At the r2SCAN+U level, SrMn<sub>3</sub>O(PO<sub>4</sub>)<sub>3</sub> [P2<sub>1</sub>/m, #11] shows a d<sub>NN</sub>(P–O) of 1.51 angstrom, a d<sub>NN</sub>(Mn–O) of 1.89 angstrom and a d<sub>NN</sub>(Sr–O) of 2.49 angstrom.